H2S adsorbed on bare Si(100), with buckled dimers (p(2×2)), coverage 0.85 per nm², intact by RPA+rSE@PBEsol//r²SCAN+rVV10 (remark: the same calculation in CCSD(T)-corrected RPA+rSE missed its lab check; at best metastable, as a reacted form is lower in r2SCAN+rVV10) => adsorption energy E_ads (negative = exothermic) -0.86 eV
AlMe2Cl adsorbed on Si0.5Ge0.5(100), with OH on each dimer's Si and H on its Ge, on alternate sides of the row, coverage 0.82 per nm², intact by rev-vdW-DF2//r²SCAN+rVV10 (remark: not checked against measurements; one random arrangement of the alloy; counts from the monomer, though the vapour can be largely dimers) => adsorption energy E_ads (negative = exothermic) -1.43 eV
adsorbed Al(C₂H₅)Cl₂ on the Al-terminated γ-TiAl(110) surface by RPBE//rev-vdW-DF2 (remark: the same calculation in rev-vdW-DF2 missed its lab check) => E_ads (negative if bound) -0.96 eV, formation energy relative to Al(s), CH₄(g), HCl(g) and H₂(g) -1.45 eV
Al(iPr-amd)(CH3)2 adsorbed on Al-terminated θ-CuAl2(001), iPr-amd: N,N'-diisopropylacetamidinate by RPBE//rev-vdW-DF2 (remark: the same calculation in rev-vdW-DF2 missed its lab check) => E_ads (negative if bound) 1.30 eV, formation energy relative to Al(s), CH₄(g), NH₃(g) and H₂(g) 9.90 eV
Al(CH3)Cl2 adsorbed on Ni(111) by rev-vdW-DF2 (remark: this method missed its lab check; a bond is so stretched that an adsorbate may be little more than its pieces; some starts fell apart, so it may be short-lived) => E_ads (negative if bound) -1.80 eV, formation energy relative to Al(s), CH₄(g), HCl(g) and H₂(g) -3.33 eV
HfCp(NMe2)3 adsorbed on β-Si3N4(0001) with 6.0 F and 6.0 NH per nm², coverage 0.67 per nm², intact by HSE06-D3//r²SCAN+rVV10 (remark: not checked against measurements) => adsorption energy E_ads (negative = exothermic) -0.76 eV
trisilylamine adsorbed on bare α-quartz SiO2(0001), closed by siloxane bridges, coverage 0.70 per nm², intact by HSE06-D3//r²SCAN+rVV10 (remark: not checked against measurements) => adsorption energy E_ads (negative = exothermic) -0.61 eV
PF₃ adsorbed on the (111) facet of NiSi₂ with Si as the terminating layer by rev-vdW-DF2 (remark: this method missed its lab check) => E_ads (negative if bound) -0.30 eV, energy of formation from HF(g), PH₃(g) and H₂(g) -1.71 eV
CH₃F adsorbed on the (110) facet of Al₃Ti with Al as the terminating layer by r²SCAN+rVV10//rev-vdW-DF2 (remark: the same calculation in rev-vdW-DF2 missed its lab check) => E_ads (negative if bound) -0.28 eV, energy of formation from CH₄(g), HF(g) and H₂(g) 0.92 eV
N₂ adsorbed on monolayer MoS₂ (freestanding), coverage 0.72 per nm², intact by rev-vdW-DF2//r²SCAN+rVV10 (remark: not checked against measurements) => adsorption energy E_ads (negative = exothermic) -0.09 eV
3-hexyne adsorbed on TiN(111), with a full layer of O in the places of the next N, and H on one O in three, coverage 0.62 per nm², intact by vdW-DF2 (remark: not checked against measurements; an idealized termination) => adsorption energy E_ads (negative = exothermic) -0.75 eV
acetylacetone (enol) adsorbed on amorphous Al2O3 with 7.2 OH per nm², coverage 0.90 per nm², intact by RPA+rSE@PBEsol//r²SCAN+rVV10 (remark: not checked against measurements; one small patch, and a learned potential made the glass; the surface is metastable, as it has a lower form) => adsorption energy E_ads (negative = exothermic) -1.39 eV
CH2CHOH adsorbed on Ru(0001) by RPBE//rev-vdW-DF2 (remark: the same calculation in rev-vdW-DF2 missed its lab check) => E_ads (negative if bound) -0.42 eV, energy of formation from CH₄(g), H₂O(g) and H₂(g) 2.74 eV
BCl3 adsorbed on bare α-MoO3(010), coverage 0.77 per nm², intact by RPBE-D3//r²SCAN+rVV10 (remark: not checked against measurements) => adsorption energy E_ads (negative = exothermic) -0.26 eV
adsorbed cyclo[CH₂CH₂CH₂CHCH] on the Ni-terminated δ-Ni₂Si(100) surface (axes b < a < c) by optB88-vdW//rev-vdW-DF2 (remark: the same calculation in rev-vdW-DF2 missed its lab check) => E_ads (negative if bound) -1.56 eV, formation energy relative to CH₄(g) and H₂(g) 3.24 eV
cyclo[CH(SiCl3)CHCHCHCH] adsorbed on Sc/Si-terminated ScSi(010) (axes c < a < b) by RPBE//rev-vdW-DF2 (remark: the same calculation in rev-vdW-DF2 missed its lab check; some starts fell apart, so it may be short-lived) => E_ads (negative if bound) -0.27 eV, reaction energy of formation from gaseous HCl, SiH₄, CH₄ and H₂ 4.24 eV